DFT results

compound, system, functional, remark, isotropic ²⁷Al hyperfine coupling a [MHz], axial ²⁷Al hyperfine coupling b (A∥ = a + 2b) [MHz]
w-AlN, "Sr dopant on an Al site (Sr_Al), charge +2, spin 3/2, about Cs symmetry, nucleus: Al with 4 N at 1.84 to 1.91 Å, 1.91 Å from the atom with the most spin, mean of 4 alike", PBEsol on HSE06 geometries, the ground state is unsure; the isotropic part lacks core polarization, -6.09, 0.20
alpha-Al2O3, "C-F pair (C_Al–F_O), charge +3, spin 1/2, about C1 symmetry, nucleus: Al with 5 O at 1.80 to 1.92 Å, 1.9 Å from the atom with the most spin", HSE06 hybrid DFT, the isotropic part lacks core polarization, -17.6, 1.08